DFT results

PBEsol gives tetragonal VPd₇ (100) [I4/mmm] (slab thickness = 5.8 Å) an electronic density of states near the Fermi level (within about 0.2 eV) of 1.140 states/eV per atom, a degree of spin polarisation around EF of 27.34 % and a maximum local spin moment of 1.088 Bohr magnetons.
AM05 gives monoclinic ZrTi₂Nb₆ [C2/m] an electronic density of states near the Fermi level (within about 0.2 eV) of 1.652 states/eV per atom.
HSE06 predicts that LaRuIn [P-62m] has an electronic density of states near the Fermi level (within about 0.2 eV) of 0.575 states/eV per atom.
PBEsol predicts that hexagonal CaHg₂ (112̄0) [P6/mmm] (slab thickness = 9.8 Å) (remark: doubtful) has an electronic density of states near the Fermi level (within about 0.2 eV) of 0.645 states/eV per atom.